DFT results

(21-34)-oriented Sc3RhO6 surface [R-3] by r²SCAN => γ_surf 1.53 J/m2
ScMg2Cu [Cmcm] by r²SCAN => average formation energy E_f for a vacancy set 0.99 eV
K3Na2AuP2 [P63/mmc] by r2SCAN+rVV10 => calculated density 3.11 g cm⁻³, decomposition energy (negative if stable) 18 meV atom⁻¹, atomization energy per atom 2.49 eV/atom
Bi3AlS6 [P21/m] by G0W0 with spin-orbit coupling => computed band-gap energy 1.46 eV
CuGeAsS [Pca21] by r2SCAN+rVV10 => shear modulus of elasticity 39 GPa, Young's modulus of elasticity 102 GPa
Sc2SiAs [Cmcm] by r²SCAN => formation energy per atom -1.20 eV/atom
(1-11)-oriented Zn8CrTa15N32 surface [P1] by r²SCAN (remark: may be polar) => γ_surf 1.70 J/m2
Cu2Ga2Te3Se [C2] by r²SCAN => bulk modulus B 58 GPa
Co11Ga24Al [I4/mmm] by r²SCAN => calculated density 7.25 g cm⁻³, decomposition energy (negative if stable) 53 meV atom⁻¹, atomization energy per atom 3.60 eV/atom, electronic DOS g(E_F) 0.42 per eV per atom
K2MoO4 (potassium molybdate(VI)) [C2/m] by G0W0 with the Bethe-Salpeter equation (from r2SCAN) => lowest G₀W₀-BSE excitation energy at Q = 0 4.63 eV, computed binding energy of the exciton associated with the optical gap 3.00 eV
(01-12)-oriented AgPbBr3 surface [R3c] by r2SCAN+rVV10 => γ_surf 0.25 J/m2
(10-11)-oriented Ti2Ni3Be surface [P63/mmc] by r²SCAN => γ_surf 2.34 J/m2
monoclinic zirconium oxide [P21/c], Mg_i defect by r²SCAN => binding energy of a single interstitial Mg atom -3.01 eV, intercalation voltage for one added Mg atom -1.50 V, ΔV on adding one Mg atom 9.0 Å3, change in total magnetic moment of the cell on adding one Mg atom 0.00 Bohr magnetons
(110)-oriented YScAl surface [Cmcm] by r²SCAN => γ_surf 1.29 J/m2
InSnO2 [R-3m] by PBEsol => calculated density 7.00 g cm⁻³, decomposition energy (negative if stable) 68 meV atom⁻¹, electronic DOS g(E_F) 0.13 per eV per atom
Ba3Sn2 [P4/mbm], (301) surface by r²SCAN => E_vac − E_F 2.61 eV